First-principles data

formula	space group	system	functional	remark	result
YScAgZn	F-43m	(110) surface, 7.3 Å film	r2SCAN meta-GGA	-	mean distance to the closest neighbouring atom 2.924 Å; separation of the film's two opposite outermost atomic planes 5.215 Å; minimum atomic pair distance r_min 2.858 Å
(010) M-type terbium tantalate surface	-	10.9 Å thin film	MGGAC	-	magnetization M 1.0 Bohr magnetons per atom
Ca3TlN	Pm-3m, no. 221	Ca_i^{0}, 40-atom supercell, referenced to the pure elements	PET-OMat-S (machine-learned potential)	-	defect formation enthalpy ΔHf 2.4 eV
Cs2PoBr6	Fm-3m	neutral Br vacancy, 36-atom cell	HSE06 hybrid DFT	-	theoretical occupied-unoccupied gap 1.418 eV; total spin moment per cell 1 Bohr magnetons; highest spin moment of any atom 0.371 Bohr magnetons
PdCu	R-3m, no. 166	-	r2SCAN+SOC	-	electronic DOS in a window of about ±0.2 eV centered on the Fermi energy 0.442 states/eV per atom; mean Fermi speed 6.467 10⁵ m/s
Mg2OS	Pmmn, no. 59	As_S, 1 of 8 replaced	DFT-LDA	-	total spin moment per cell 1 Bohr magnetons; highest spin moment of any atom 0.630 Bohr magnetons
(010) PdCo3SiGe3 surface	Cm, no. 8	7.1 Å thin film	SevenNet-l3i5 (machine-learned potential)	-	surface energy σ 1.1 J m⁻²
GeGaSbSe	-	Al_Ge in a sheet, 1 of 9 replaced	DFT (PBEsol)	doubtful	workfunction 4.9 eV
MgTiZn	P4/nmm, no. 129	Cu_Mg, 1 of 8 replaced	DFT (PBEsol)	-	electronic DOS in a window of about ±0.4 eV centered on the Fermi energy 0.700 states/eV per atom
Ge9C	-	(010) film, ca. 8 Å thick	r2SCAN meta-GGA	-	EA 4.6 eV
CsLiTeBr4Cl2	C2, no. 5	-	SevenNet-l3i5+D3(BJ) (machine-learned potential)	-	aggregate shear-wave velocity VS 1.080 km/s; Debye temperature from elastic constants 110.3 K
Sc4FeZn3	P4/mmm, no. 123	-	PBEsol+DMFT	-	max. long-lived d moment (PM state) 0.179 Bohr magnetons; maximum instantaneous local moment of a d shell 1.679 Bohr magnetons; mass enhancement m*/m 1.054
Sr2LuNbO6 double perovskite	-	V_Lu^{0}, 40-atom supercell, referenced to the pure elements	WC	doubtful: it includes the strain energy of another functional's geometry	defect formation enthalpy ΔHf 13.4 eV
HfPt3Pd4	C2/m, no. 12	-	HSE12	-	electronic DOS in a window of about ±0.4 eV centered on the Fermi energy 0.455 states/eV per atom
TiNb2WAl12	Cmm2, no. 35	V_Al^{0} (next to 8 Al, 3 Nb and 1 W), 48-atom supercell, referenced to the pure elements	r2SCAN-L	doubtful: it includes the strain energy of another functional's geometry	defect formation enthalpy ΔHf 1.7 eV
CaZnIn2N2	Imma, no. 74	-	GAM	doubtful: the cell and its end members may not have kept one structure	excess enthalpy over a mechanical mixture of P4/nmm CaInN and P4/nmm ZnInN 43.14 meV per atom
(010) Cd2HgSSe2 surface	Cmc2_1, no. 36	7.4 Å thin film	sX-LDA	-	theoretical energy band gap 1.8 eV
PbFAt	P4/nmm	sheet, 1 layer	rev-vdW-DF2	-	cleavage energy Ecl 0.2 J m⁻²
KAuCl4 (potassium tetrachloroaurate)	P2_1/c, no. 14	Mg_Au (site 1 of 2), 1 of 4 replaced	DFT-LDA	-	theoretical largest spacing between adjacent energy levels near the Fermi level 2.246 eV; theoretical occupied-unoccupied gap 0.512 eV
TiPd	P2_1/m, no. 11	-	optB86b-vdW	-	electronic DOS in a window of about ±0.2 eV centered on the Fermi energy 1.097 states/eV per atom; mean Fermi speed 2.849 10⁵ m/s
Al2Fe25	R-3m, no. 166	long dopant–dopant distance	DFT-LDA	doubtful: it includes the strain energy of another functional's geometry	E_int of the pair (< 0 for attraction) -11.28 eV
Co6Cu	C2/m	-	HSE06 hybrid DFT	doubtful: it includes the strain energy of another functional's geometry	formation energy 0.0 eV per atom
(110) ε-dititanium nitride surface	P4_2/mnm, no. 136	6.9 Å thin film	r2SCAN meta-GGA	-	mean distance to the closest neighbouring atom 2.030 Å; separation of the film's two opposite outermost atomic planes 6.027 Å; minimum atomic pair distance r_min 1.986 Å
Co3Ga4	R-3m	-	DFT (PBEsol)	-	single-crystal elastic constant C33 288.5 GPa; single-crystal elastic constant C44 64.38 GPa; Poisson's ratio (Hill) 0.299; polycrystalline longitudinal elastic wave velocity vl 5.623 km/s; aggregate shear-wave velocity VS 3.010 km/s; Debye temperature from elastic constants 429.4 K